Simulation summary

LaRh(BO3)2 (R-3) by DFT (r2SCAN) -> maximum phonon wavenumber 1341 cm-1, highest zone-centre LO frequency 1341 cm-1, mean phonon frequency 517 cm-1, Debye characteristic temperature from the first moment of the phonon spectrum 992 K, largest phonon DOS gap 258 cm-1, phonon zero-point energy E_ZP 96.2 meV/atom
ZnScAlO4 (#74) by DFT (r2SCAN) -> maximum phonon wavenumber 753 cm-1, highest zone-centre LO frequency 753 cm-1, mean phonon frequency 397 cm-1, Debye characteristic temperature from the first moment of the phonon spectrum 761 K, largest phonon DOS gap 0 cm-1, phonon zero-point energy E_ZP 73.7 meV/atom
BiInO4 (#13) by DFT (r2SCAN) (remark: may be too low, without LO-TO splitting) -> maximum phonon wavenumber 684 cm-1
Li2BeF4 (R-3) by DFT (r2SCAN) -> maximum phonon wavenumber 920 cm-1, highest zone-centre LO frequency 920 cm-1, mean phonon frequency 401 cm-1, Debye characteristic temperature from the first moment of the phonon spectrum 768 K, largest phonon DOS gap 134 cm-1, phonon zero-point energy E_ZP 74.5 meV/atom
La2CuInS5 (#36) by DFT (r2SCAN) -> maximum phonon wavenumber 335 cm-1, highest zone-centre LO frequency 332 cm-1, mean phonon frequency 175 cm-1, Debye characteristic temperature from the first moment of the phonon spectrum 336 K, largest phonon DOS gap 0 cm-1, phonon zero-point energy E_ZP 32.5 meV/atom
TiAuIn (#216) by DFT (r2SCAN) -> maximum phonon wavenumber 237 cm-1, highest zone-centre LO frequency 213 cm-1, mean phonon frequency 151 cm-1, Debye characteristic temperature from the first moment of the phonon spectrum 290 K, largest phonon DOS gap 23 cm-1, phonon zero-point energy E_ZP 28.1 meV/atom
Zn2VO3(PO4) (Cm) by DFT (r2SCAN) -> maximum phonon wavenumber 1132 cm-1, highest zone-centre LO frequency 1132 cm-1, mean phonon frequency 427 cm-1, Debye characteristic temperature from the first moment of the phonon spectrum 819 K, largest phonon DOS gap 143 cm-1, phonon zero-point energy E_ZP 79.4 meV/atom
ScPtP (#62) by DFT (r2SCAN) (remark: may be too low, without LO-TO splitting) -> maximum phonon wavenumber 383 cm-1
YPdAs (#62) by DFT (r2SCAN) (remark: may be too low, without LO-TO splitting) -> maximum phonon wavenumber 228 cm-1
AgMg(CO3)2 (P-1) by DFT (r2SCAN) -> maximum phonon wavenumber 1564 cm-1, highest zone-centre LO frequency 1557 cm-1, mean phonon frequency 557 cm-1, Debye characteristic temperature from the first moment of the phonon spectrum 1068 K, largest phonon DOS gap 235 cm-1, phonon zero-point energy E_ZP 103.6 meV/atom
BaLaAgSe3 (#63) by r²SCAN+rVV10 -> maximum phonon wavenumber 198 cm-1, highest zone-centre LO frequency 198 cm-1
Hf3ZrO8 (#121) by DFT (r2SCAN) -> maximum phonon wavenumber 730 cm-1, highest zone-centre LO frequency 730 cm-1, mean phonon frequency 360 cm-1, Debye characteristic temperature from the first moment of the phonon spectrum 691 K, largest phonon DOS gap 0 cm-1, phonon zero-point energy E_ZP 67.0 meV/atom
AgNiF3 (Cmcm) by r²SCAN+U -> maximum phonon wavenumber 525 cm-1, highest zone-centre LO frequency 525 cm-1, mean phonon frequency 233 cm-1, Debye characteristic temperature from the first moment of the phonon spectrum 446 K, largest phonon DOS gap 14 cm-1, phonon zero-point energy E_ZP 43.2 meV/atom
Li3RhH4 (#63) by DFT (r2SCAN) -> maximum phonon wavenumber 1918 cm-1, mean phonon frequency 679 cm-1, Debye characteristic temperature from the first moment of the phonon spectrum 1303 K, largest phonon DOS gap 546 cm-1, phonon zero-point energy E_ZP 126.3 meV/atom, specific heat at constant volume at 298 K 0.875 J g⁻¹ K⁻¹
K2Ca(SO4)2·H2O (P21/m) by DFT (r2SCAN) -> maximum phonon wavenumber 3503 cm-1, highest zone-centre LO frequency 3500 cm-1, mean phonon frequency 597 cm-1, Debye characteristic temperature from the first moment of the phonon spectrum 1145 K, largest phonon DOS gap 1793 cm-1, phonon zero-point energy E_ZP 111.0 meV/atom
Sb4Te3Se3 (#8) by r²SCAN+rVV10 (remark: may be too low, without LO-TO splitting) -> maximum phonon wavenumber 192 cm-1